compound & symmetry & method & remark & harmonic mean of the directional hole effective masses [m0] \\
\hline
rhombohedral potassium sodium yttrium bromide (KNa$_{2}$YBr$_{6}$) & R3, no. 146 & HSE06 & doubtful & 7.130 \\